Simulation summary

| Crystal | Space group | System | Method | Remark | Result |
|---|---|---|---|---|---|
| hexagonal lanthanum sesquioxide | - | C substitutional on O (C_O), net spin moment: 1 μB for charge +3, 2 μB for charge +2, metastable defect configuration for charge +2 | HISS | one charge is never the lowest (negative U) | mass-weighted structural difference ΔQ = (Σ mi ΔR_i²)^½ between charge states +3 and +2 4.67 amu^½ Å; largest atom displacement on changing charge state, +3/+2 0.34 Å |
| amorphous oxide with a metal composition of In:Ga:Zn = 3:2:1 | - | Zn atom (bonded to 4 O; to 5 O without the defect; 2.53 Å from the defect) at an O vacancy (charge +2; the missing O was bonded to 2 In, 1 Ga and 1 Zn; nearest metals In at 2.5 Å, Zn at 2.5 Å, In at 2.6 Å, Ga at 3.1 Å and Ga at 3.1 Å) | DFT-r2SCAN | such values missed their lab check; a learned potential made the glass | zinc-67 quadrupolar coupling C_Q -31.9 MHz; asymmetry ηQ of the quadrupole coupling tensor 0.78 |
| hydroxylated α-cristobalite SiO₂(101) (single silanols, 4.9 OH/nm²) | - | band of the O-H stretch of weakly hydrogen-bonded OH bonded to Si (the lower in wavenumber of 2 such; one mode per cell) at the reacting site before the step O-HfBr3* + NH3 → O-HfBr2(NH2)* + HBr (earlier: HfBr4 binds at O-H and loses Br as HBr), in-plane cell area of 1.6 nm² | rev-vdW-DF2 | not checked against measurements | surface-normal component of the infrared intensity per cell 130 km/mol |
| regular O atom near the interface of Al2O3 on cation-terminated In0.5Ga0.5As(001) | - | 0.5 Å into the amorphous Al2O3 from interface 1, the upper cation-terminated (001) face of In0.5Ga0.5As against Al2O3, total charge +1, reaction: H in a bond of the channel → H on the interface's O | r2SCAN + transition-state theory with a kT/h prefactor | one path at one site in one model; the bonds that change differ from those named; not checked against measurements | log10 kf (kf in s⁻¹, ZPE-corrected) at 125 °C 3.3; log10 kf (kf in s⁻¹, ZPE-corrected) at 400 °C 7.4 |
| α-Al2O3 | R-3c | Ga on Al's site next to a vacancy of O, net spin 1 μB at charge -1 and 0 μB at charge -2 | DD-r2SCAN | such values missed their lab check | emission FWHM at 0 K for hole capture in charge state -2 0.64 eV |
| t-phase ZrO₂ (P42/nmc) with 12.5% Eu (cation-site basis) and 3.12% compensating O vacancies (O-site basis) | - | σ = 0, single SQS configuration, Zr₂₈Eu₄O₆₂ | DFT-r2SCAN | not checked against measurements | pseudocubic lattice parameter, shortest axis 5.157 Å; bpc (apc ≤ bpc ≤ cpc) 5.158 Å; largest of the three pseudocubic cell lengths 5.190 Å |
| rutile (titanium(IV) oxide) | - | Ru substitutional on Ti (Ru_Ti), charge +1, spin 3/2, about D2h symmetry, nucleus: O with 3 Ti at 1.94 to 1.99 Å, 4.57 Å from the atom with the most spin, mean of 8 alike | PBEsol on HSE06 geometries | the sign means little, as η is near 1 | ¹⁷O quadrupole coupling constant 0.86 MHz |
| a free-standing (100) film of 8 cation layers cut from tetragonal (P42/nmc) ZrO2 | - | indexed on a 3.6 × 3.6 × 5.2 Å cell, with 1 NH3 taken up on each face per 37 Å² cell | one-shot HSE06 on r2SCAN+rVV10 orbitals and geometries | not checked against measurements; it may have no barrier to the lower form; sensitive to the arrangement of H; only metastable; the k-mesh can miss a band edge | mean IE of the two faces 6.36 eV; mean electron affinity of the two faces 1.28 eV; theoretical band gap Eg (counting any surface states) 5.07 eV |
| aqueous [Co(C2H4NO2)3]⁻ | - | octahedral, quartet, ligand bound by 3 amine N and 3 carboxyl O; ligand, in any protonation state: glycinate | ωB97M-V/SMD//B3LYP-D4 with no outer waters | - | intrinsic atomic orbital (IAO) charge of the Co atom 1.35 e; mean intrinsic atomic orbital charge per glycinate ligand -0.78 e; IAO charge on the most positive H 0.326 e; unpaired spin population on the Co atom 2.76 |
| bulk InAs (F-43m) in which 3.12% of the arsenic sites are occupied by phosphorus (impurity density 5.6×10²⁰ cm⁻³) | - | without spin-orbit coupling, r2SCAN+rVV10 cell size and shape kept as before doping, periodically spaced neutral dopants | LAK on r2SCAN geometries | not checked against measurements | rms electron–impurity matrix element times supercell volume at momentum transfer 0.90 Å⁻¹, 1.27 eV from the band edge 18 eV Å³ |
| gas-phase dissociation Sc(SMe)3 → Sc(SMe)2 + SMe | - | - | CCSD(T)//ωB97X-D3(BJ) | not checked against measurements | ΔE_diss(0 K) 3.95 eV |
| WBr(ad) → W(ad) + Br(ad) on the Si-terminated tetragonal WSi₂(112) slab pre-dosed with 14.5 Si per nm² | - | in-plane cell area 1.24 nm² | rev-vdW-DF2 | this method missed its lab check on clean surfaces' barriers; the barrier may be too high, as the path starts above the reactants' lowest state; the search may have missed a lower arrangement of the layer | change in apparent activation energy relative to the clean surface, both measured from the gas phase -0.17 eV |
| gas-phase ion-pair formation e⁻ + TiPh(OMe)3 → TiPh(OMe)2⁺ (rearranged) + OCH3⁻ + e⁻ | - | - | r2SCAN-D4//ωB97X-D3(BJ) | not checked against measurements | minimum energy thermochemically required for the reaction at 0 K 9.00 eV |
| bare Cu2O(111) | - | surface O atom (bonded to Cu, and to C and Ga of the adsorbate; 1.1 Å above the adsorbate-free surface's top heavy atom) beside reacted GaMe3 (split into C2H6Ga (on O) and CH3O (with O from the slab, with no bond to the surface)), coverage 0.81 per nm² | r2SCAN ΔSCF on r2SCAN+rVV10 geometries | its lab check passed, but had no case like this; another termination may be more stable; the surface is metastable, as it has a lower form; includes a rearrangement of the slab; other products may be lower | O 1s binding energy (referenced to the vacuum level of the adsorbate-free surface, calibrated to one measured line) 536.55 eV; oxygen 1s core-electron binding energy shift (ΔCEBE) from the same level in the substrate 0.82 eV; O 1s BE shift from the substrate line (initial-state part only) -0.46 eV; O 1s final-state shift vs. the substrate line 1.28 eV |
| rutile SnO₂(110), hydroxylated with 4.7 terminal OH/nm² and 4.7 bridging OH/nm² | - | reaction O-Sn(tBu)(NMe2)2* + H2O → O-Sn(tBu)(NMe2)(OH)* + HNMe2 (co-reactant's ligand exchange; following O-H* + Sn(tBu)(NMe2)3 → O-Sn(tBu)(NMe2)2* + HNMe2; the grafted Sn is bonded to one O of the surface), A = 1.29 nm² per surface cell | r2SCAN+rVV10 | not checked against measurements; other bonds change too; sensitive to the slab's thickness | E(separated products) − E(separated reactants) -0.22 eV; pre-desorption reaction energy, from separated reactants to adsorbed products -0.81 eV; E_des of the gaseous product 0.59 eV |
| HCOOH* dissociation into CHOH* + O* on the Ir(111) surface at an acac coverage of 3.1 nm⁻² | - | 1.61 nm² cell, acac: acetylacetonate | rev-vdW-DF2 | this method missed its lab check on clean surfaces' barriers; the layer has a lower arrangement that the search missed; counts from the reactant's rearranged layer; the top may be too high, as its layer is in a higher form than the reactant's; the search may have missed a lower arrangement of the layer; it binds differently on the clean surface; the clean surface's cell may differ in width | change in apparent activation energy relative to the clean surface, both measured from the gas phase 0.93 eV |
| O vacancy with added 2 F near the interface of SiO2 on Si0.75Ge0.25(001) strained to Si | - | 1.8 angstroms inside the SiO₂ (amorphous) from interface 1 | DFT-HSE06 | one site in one model; its depth differs with its charge; not checked against measurements | −ΔE for the capture of 2 free F atoms, with q = 0 before and after capture 10.38 eV; E_bind (positive = bound) referenced to 2 F atoms in vacuum, EF = EV of Si₀.₇₅Ge₀.₂₅ 10.38 eV; Eb(2 F), free-atom reference, positive if bound, EF = E_VBM + Eg/2 of Si₀.₇₅Ge₀.₂₅ 10.38 eV; binding energy w.r.t. 2 gas-phase F atoms (positive when bound), Fermi level at the conduction band edge of Si₀.₇₅Ge₀.₂₅ 10.38 eV |
| HfOF₂ (amorphous) | - | reaction Hf(NH3)* + NH3(g) → Hf(NH3)2* at a top Hf atom (originally bonded to 6 F), surface area of 1.39 nm² per cell | rev-vdW-DF2//r2SCAN+rVV10 | not checked against measurements; a state may be metastable; one site of one small amorphous model | reaction energy of the ligand's uptake -1.23 eV |
| zirconium(III) nitride (ZrN) | Fm-3m | under [221] uniaxial tensile stress | DFT-r2SCAN | - | separation of the zirconium–nitrogen neighbours most extended by the load at 0% applied tensile strain 2.293 Å; separation of the zirconium–nitrogen neighbours most extended by the load at 1% applied tensile strain 2.299 Å; separation of the zirconium–nitrogen neighbours most extended by the load at 2.5% applied tensile strain 2.307 Å; separation of the zirconium–nitrogen neighbours most extended by the load at 5% applied tensile strain 2.324 Å; separation of the zirconium–nitrogen neighbours most extended by the load at 7.5% applied tensile strain 2.343 Å; separation of the zirconium–nitrogen neighbours most extended by the load at 10% applied tensile strain 2.365 Å |
| 2×1-reconstructed Si(001), otherwise Cl-terminated | - | reaction BH3(g) → BH2* + H* (dissociative adsorption) at the two atoms of one dimer (bare Si and bare Si), A = 2.36 nm² per surface cell | r2SCAN+rVV10 | this method missed its lab check on barriers; a higher saddle may lie on the way; the saddle covers only a later part of the step; the saddle covers only part of the step | ΔE‡_rev 0.06 eV |
| β-Ga2O3 | C2/m | Al on Ga's site next to Fe on Ga's site, charge 0, spin 5/2, on the Ga site with 6 O at a mean 2.00 Å and the Ga site with 6 O at a mean 2.00 Å, about C1 symmetry, nucleus: Al with 6 O at 1.89 to 2.00 Å, part of the defect, 3.03 Å from the atom with the most spin | r2SCAN on HSE06 geometries | - | quadrupole coupling constant CQ(²⁷Al) 2.15 MHz; site spin magnetisation (Voronoi-cell integration) 0.003 electrons |
| reaction Ti(N(CH3)2)3Cp(g) + 2 SiH3Cl(g) → TiSi2(s) + CpH(g) + 3 CH3NCH2(g) + 3 H2(g) + 2 HCl(g) | - | - | optB88-vdW//rev-vdW-DF2 | this method missed its lab check, putting depositions too far uphill | ZPE-uncorrected reaction energy (electronic energies only) 5.96 eV; reaction free energy at 200 °C with each gas at 1 bar 1.49 eV; reaction free energy at 300 °C with each gas at 1 bar 0.68 eV; reaction free energy at 400 °C with each gas at 1 bar -0.14 eV |
| clean (010)-oriented NiSi surface (Pnma convention, b shorter than a and c) | - | Cl atom (bonded to Si, and to Ni of the surface) of intact adsorbed SiMe2Cl2, at a coverage of 0.89/nm² | RPBE ΔSCF on r2SCAN+rVV10 geometries | not checked against measurements; the thin slab distorts; the surface is metastable, as it has a lower form; at best metastable, as a reacted form is lower | core-level Cl 2p3/2 binding-energy shift (relative to Cl bonded to Si in gaseous SiMe2Cl2, after adding the adsorbate-free surface's work function) -0.82 eV |
| wurtzite AlN | P63mc | Ga on Al's site next to Ge on Al's site, charge 0, spin 1/2, about Cs symmetry, nucleus: Al with 4 N at 1.89 to 1.91 Å, 2.93 Å from the atom with the most spin, mean of 2 alike | DD-PBE0 on HSE06 geometries | this charge is never the stable one | quadrupole coupling constant CQ(²⁷Al) -1.73 MHz; site spin magnetisation (Voronoi-cell integration) 0.031 electrons |